Simulation summary

At the r²SCAN ΔSCF on r²SCAN+rVV10 geometries level, a surface Al atom (bonded to F and 4 O, and to Cl of the adsorbate; 1.9 Å below the adsorbate-free surface's top heavy atom) beside intact adsorbed SiHCl3 on amorphous Al2O3 with 7.2 F per nm² (coverage 0.90 per nm²) (remark: its lab check passed, but had no case like this; one small patch, and a learned potential made the glass; the surface is metastable, as it has a lower form; its calibration, in a metal, may not carry over; at best metastable, as a reacted form is lower) shows a binding energy E_b of the aluminum 2p3/2 level with respect to the vacuum level of the surface without adsorbates (calibrated to one measured line) of 81.93 eV.